{"compound": "CuNiIrS4", "space_group": "Imma", "system": "Al substituting for Ir, 1 in 4", "method": "PET-MAD-S 1.6 (machine-learned potential)", "energy of substitution [eV]": -1.78}
{"compound": "LaLuO2", "space_group": "#166", "system": "neutral missing oxygen atom (v_O), 28-site supercell, all Δμ = 0 relative to the elemental phases", "method": "MACE-MPA-0 (machine-learned potential)", "formation energy [eV]": 6.23}
{"compound": "AlCo3Fe2", "space_group": "#10", "method": "PBEsol+DMFT", "theoretical energy band gap [eV]": 0.00}
{"compound": "PuRh3(111) surface", "space_group": "#221", "system": "4.5 Å thick film", "method": "PET-OMat-S (machine-learned potential)", "surface formation energy [J/m2]": 1.79}
{"compound": "γ′-AlPt3", "system": "substitutional palladium impurity at the aluminum site (Pd_Al), sublattice concentration 1/8", "method": "r²SCAN", "density of states N(E) averaged over approximately EF ± 0.4 eV [states/eV per atom]": 0.721}
{"compound": "kesterite Cu2GeS4Zn", "system": "substitutional indium impurity at the germanium site (In_Ge), sublattice concentration 1/4", "method": "optB88-vdW", "remark": "doubtful: it includes the strain energy of another functional's geometry", "energy of substitution [eV]": -0.32}
{"compound": "Al4O11Y4", "space_group": "#6", "system": "neutral aluminum self-interstitial (Al_i), 38-site supercell", "method": "HSE", "largest displacement of a host atom [Å]": 0.343}
{"compound": "S3Sr(100) surface", "space_group": "#41", "system": "13.5 Å thick film", "method": "HISS", "theoretical energy band gap [eV]": 2.69}